Calculated properties

GFN1-xTB (tight binding) run on ordered In0.5Ga0.5P [P3m1, No. 156], biaxial ε∥ = -0.75%, (0001) plane finished: energy relative to the unstrained structure = 1.224 meV per atom, ⟨σ∥⟩ (tension positive) = -1.091 GPa